Calculated properties

## InGaWO6 (indium gallium tungsten oxide) [P-421m], (100)-oriented surface, 7.0 Å thick film
mBEEF results
remark: doubtful: the cells may differ in a second way, such as a distortion that only some of them made, so their differences needn't come from the stated change
electron affinity: 5.29 eV

## YAgSe2 (yttrium silver selenide) [P-421m], (100)-oriented surface, 16.6 Å thick film
LDA results
electron affinity: 4.87 eV

## Sn4SeTe3(110) [P2/c], 11.1 Å thick film
r²SCAN results
electron affinity: 3.65 eV

## Sb6SeTe8, sheet
vdW-DF3-opt2 results
electron affinity: 4.62 eV

## NaMg2InSe4 (sodium magnesium indium selenide) [I-42m], (100)-oriented surface, 12.5 Å thick film
PBEsol+D3 results
electron affinity: 4.13 eV

## Li2TeS3(010) [P21/c], 5.7 Å thick film
LDA results
electron affinity: 3.65 eV

## ScAsS(100) [P4/nmm], 7.3 Å thick film
HISS results
electron affinity: 4.13 eV

## Cd4ZnTe5 (cadmium zinc telluride) [I-4], (100)-oriented surface, 10.1 Å thick film
LDA results
electron affinity: 4.27 eV